First-principles data

zincblende BN (+2.25% [110]/[001] shear strain) was studied in DFT-PBEsol, where its E(ε) − E(0) equals 4.218 meV per atom and its shearing stress equals 10.25 GPa. Within DFT-PBEsol, SrIn$_2$O$_4$ (Pnma) (-0.8% biaxial strain parallel to (001)) is found to have an E(ε) − E(0) of 1.310 meV per atom and a direction-averaged in-plane stress σ$_{ip}$ (positive for tension) of -2.004 GPa. Within PET-OMat-S (machine-learned potential), Y$_2$ScInN$_4$ (Cmmm) (+2.4% biaxial strain parallel to (001)) is found to have an E(ε) − E(0) of 16.23 meV per atom and a direction-averaged in-plane stress σ$_{ip}$ (positive for tension) of 7.788 GPa. Within PET-OMat-S (machine-learned potential), SnGe$_2$ (P$\bar{3}$m1) (+0.5% biaxial strain parallel to (0001)) is found to have an E(ε) − E(0) of 0.495 meV per atom and a direction-averaged in-plane stress σ$_{ip}$ (positive for tension) of 0.562 GPa. Within DFT-PBEsol, CuNbO3 (C2/m) (-3% biaxial strain in the (100) plane) is found to have an E(ε) − E(0) of 6.099 meV per atom and a direction-averaged in-plane stress σ$_{ip}$ (positive for tension) of -2.387 GPa. Be$_2$Sn$_2$PAs$_3$ (C2) (+3% biaxial (001) strain at constant perpendicular cell length) was studied in DFT-PBEsol, where its E(ε) − E(0) equals 18.75 meV per atom and its direction-averaged in-plane stress σ$_{ip}$ (positive for tension) equals 4.422 GPa. Within DFT-r2SCAN, Ga4BAs5 (R3m) (-0.5% uniaxial strain along [11-20]) is found to have an E(ε) − E(0) of 0.209 meV per atom and a tension-positive uniaxial stress of -0.639 GPa. ScCu$_2$GaO$_4$ (P$\bar{3}$m1) (+2.25% biaxial strain parallel to (0001)) was studied in DFT-r2SCAN, where its E(ε) − E(0) equals 9.019 meV per atom and its direction-averaged in-plane stress σ$_{ip}$ (positive for tension) equals 5.405 GPa. Within PET-OMAD-S (machine-learned potential), Nb$_{10}$SnPb (C2/m) (-2.25% [100] uniaxial strain) is found to have an E(ε) − E(0) of 4.358 meV per atom and a tension-positive uniaxial stress of -3.331 GPa. BeGeN2 (I-42d) (+1.6% biaxial strain in the (001) plane) was studied in PET-OMat-S (machine-learned potential), where its E(ε) − E(0) equals 4.968 meV per atom and its direction-averaged in-plane stress σ$_{ip}$ (positive for tension) equals 5.198 GPa. Within SOGGA11, CaSnTe$_2$ (P4/mmm) (-4.5% biaxial strain parallel to (001)) is found to have an E(ε) − E(0) of 64.44 meV per atom and a direction-averaged in-plane stress σ$_{ip}$ (positive for tension) of -7.936 GPa. Within r2SCAN+D3(BJ)-ATM, zincblende ZnS (F$\bar{4}$3m) (+6.75% [110]/[001] shear strain) is found to have an E(ε) − E(0) of 13.88 meV per atom and a shearing stress of 3.405 GPa.